r2SCAN+rVV10 run on SiO2(101) (α-cristobalite, 4.9 single silanols/nm²), gain peak (mostly the antisymmetric C-H stretch of CH3 bonded to O) in the infrared difference spectrum (after less before, reacting groups only, field normal to the surface, 20 cm-1 line width) of the step O-H* + Hf(MeCp)2Me(OMe) → O-Hf(MeCp)2(OMe)* + CH4, A_cell = 1.6 nm² (remark: not checked against measurements; the product may have lower forms) finished: infrared intensity gained (per cell, as that of one line of the same height) = 4.7 km/mol
ωB97M-V//ωB97X-D3(BJ) run on gaseous AlCl(PH3), name: chloro(phosphine)aluminium finished: Al 3s share of the orbital emptied by vertical ionization = 56 %, Cl 3p share of the orbital emptied by vertical ionization = 16 %, Al 3p share of the orbital emptied by vertical ionization = 13 %, P 3p share of the orbital emptied by vertical ionization = 8 %, root-mean-square radius of the orbital emptied by vertical ionization = 2.1 Å
optB88-vdW//rev-vdW-DF2 run on CH3C(O)CHC(CH2)O on Si-terminated MnP-type RhSi(011), axes b < a < c (remark: the same calculation in rev-vdW-DF2 missed its lab check) finished: formation energy (against CH4(g), H2O(g) and H2(g)) = 3.48 eV
CCSD(T) with measured sublimation enthalpies run on reaction Rh(Me-amd)(CO)2(g) + 2 (CH3)2NNH2(g) → Rh(s) + 2 CH3NCH2(g) + 4 HCN(g) + 2 CO(g) + 11/2 H2(g), Me-amd: N,N'-dimethylacetamidinate finished: reaction enthalpy at 298 K = 5.40 eV
DFT-LDA run on wurtzite Al0.67Sc0.33N with 4.17% of the anions replaced by P, σ = 0, single SQS configuration, Al32Sc16P2N46 (remark: not checked against measurements) finished: lattice constant a = 3.266 Å, lattice constant c = 4.995 Å
PBE0-D3(BJ)/SMD//B3LYP-D4 run on aqueous cleavage of the Si-O bond of SiF2-O in the ring SiF2O(SiH2O)4 (a cluster model of SiO2) by water, extra explicit H2O: 3, medium: pure water, mechanism: associative (remark: this method missed its lab check) finished: Gibbs energy of the reactant complex relative to the separated reactants (25 °C) = 23.3 kJ/mol, Gibbs energy of the first transition state relative to the separated reactants (Si-O forms, 25 °C) = 39.1 kJ/mol, Gibbs energy of the first intermediate relative to the separated reactants (adduct, 25 °C) = 22.3 kJ/mol, Gibbs energy of the second intermediate relative to the separated reactants (adduct, 25 °C) = 32.5 kJ/mol, Gibbs energy of the third intermediate relative to the separated reactants (adduct, 25 °C) = 39.6 kJ/mol, Gibbs energy of the product complex relative to the separated reactants (25 °C) = 22.7 kJ/mol
optB88-vdW//rev-vdW-DF2 run on reaction IrCp(CO)2* → Ir(CO)2* + (Cp)* on Ir(211) (remark: this method puts whole depositions too far uphill; a pose with a barely broken bond is lower) finished: reaction energy (each species adsorbed separately) = -0.79 eV
HSE06+rVV10 on r2SCAN+rVV10 geometries run on one Ni atom on free-standing monolayer h-BN with a single B vacancy, at 2% biaxial tension (remark: the same calculation in r2SCAN+rVV10 missed its lab check) finished: binding energy (at its deepest site, against the free atom, positive if bound) = 7.58 eV, energy relative to the free atom (at the transition state for passing through) = -6.84 eV, energy relative to an adatom on the pristine sheet (at its deepest site) = -7.25 eV, energy relative to an adatom on the pristine sheet (at the transition state for passing through) = -6.52 eV